Computed values

TM predicts that MoPt2 (Immm) (at 12 GPa) has a DOS near E_F (about ±0.2 eV) of 0.576 states/eV per atom and a mean Fermi speed of 5.628 10⁵ m/s. hybrid DFT (HSE06) predicts that Cd3Hg2ZnSe6 (P3m1, no. 156) has a computed electronic band gap of 0.73 eV.